We ran r2SCAN meta-GGA on a Zn atom (bonded to 4 O; 2.86 Å from the defect) at interstitial H (charge +1; as a hydroxyl; nearest metals Zn at 2.5 Å, In at 2.6 Å, Ga at 2.9 Å, Zn at 2.9 Å and Zn at 3.1 Å) in melt-quenched amorphous InGaZnO4 (quench rate 3 K/ps) (remark: not checked against measurements; a learned potential made the glass; includes a lasting rearrangement of the glass; without the cell's charged background, about 0.2 eV higher per unit of positive charge; with the core hole its sign may differ) and found that its initial-state Zn 1s core-level binding energy shift relative to the Zn average in the defect-free film is 0.59 eV and its initial-state chemical shift of the Zn 1s XPS binding energy from the same atom's defect-free value is 0.07 eV.